- gaseous InCl2(OSiH3)⁻, doublet, anion of: dichloro(siloxo)indium: ωB97X-D3(BJ) zero-point energy 0.836 eV, lowest harmonic wavenumber 36 cm-1, highest harmonic wavenumber 2189 cm-1
- gaseous GaPhCl2⁺, doublet, cation of: dichloro(phenyl)gallium: ωB97X-D3(BJ) zero-point energy 2.468 eV
- gaseous W(CO)4(CNMe)⁺, doublet, cation of: tetracarbonyl(methyl isocyanide)tungsten: ωB97X-D3(BJ) zero-point energy 2.185 eV
- gaseous TeCl(SH)⁻, doublet, anion of: chloro(sulfanyl)tellurium: ωB97X-D3(BJ) zero-point energy 0.256 eV